Computed values

| Compound | Space group | Case | Theory | Average volume per atom [Å³/atom] |
|---|---|---|---|---|
| CdAl4Sb4Te | R3m | - | DFT-PBEsol | 30.2 |
| Zn2Hg2SeTe3 | P3m1 | - | DFT-PBEsol | 29.8 |
| Ba3SSe2 | P-3m1 | (11-20)-plane biaxial strain: +2% | DFT-r2SCAN | 36.4 |
| Ba2TiSnO6 | Fm-3m | - | SCAN+rVV10 | 13.3 |
| PAt3 | R-3 | - | r2SCAN+D3(BJ) | 41.0 |
| Tl2PbBr4 | C2/m | - | DFT-HSE06 | 38.2 |
| MgPb4SSe4 | I4/m | under 6 GPa pressure | DFT-PBEsol | 24.1 |
| In4Sn4Bi3Sb | P-43m | under 2 GPa pressure | DFT-PBEsol | 30.8 |
| Ni2CuAl4 | R-3m | - | DFT-HSE06 | 14.9 |
| La3In2Ga | P-3m1 | (11-20)-plane biaxial strain: -0.8% | DFT-PBEsol | 28.0 |
| In5Ga2Sb7 | R3m | - | DFT-PBEsol | 32.9 |
| CsScSSe | R3m | - | DFT (LDA) | 25.6 |